First-principles data

Formula	Space group	Case	Functional	Remark	Result
orthorhombic Li2MgH4	Cmmm	temperature: 600, bands: hse06, carriers: holes, doping: 21	r2SCAN's bands fitted to HSE06's (with spin-orbit coupling)	-	E_g of the adopted band structure in HSE06 with spin-orbit interaction 5.03 eV
Sn5Sb4Te3	P3m1	wavelength: 633, thickness: 10	r2SCAN, for the best-conducting or the mean polarisation	above a zero of ε1 at 0.71 eV that is too damped to count	ħω_p of the lowest plasmon (most conductive polarisation or polarisation average) 15.76 eV
trigonal RbGaSbH	P3m1	-	HSE06	-	net spin moment 0.00 μB/atom
rutile SnO2	-	-	r2SCAN+rVV10	or more	energy separation to the next conduction band at the CBM 5.00 eV